Simulation summary

hydroxylated α-Al2O3(0001) slab carrying 15.3 bridging OH groups per square nanometer of surface, surface Al atom (bonded to 5 O; 1.4 Å below the adsorbate-free surface's top heavy atom) beside intact adsorbed SnF4, coverage 0.73 per nm² by r2SCAN ΔSCF on r2SCAN+rVV10 geometries (remark: its lab check passed, but had no case like this; its calibration, in a metal, may not carry over; at best metastable, as a reacted form is lower; a bond of the surface opens) -> Al 2p3/2 binding energy (referenced to the vacuum level of the adsorbate-free surface, calibrated to one measured line) 77.97 eV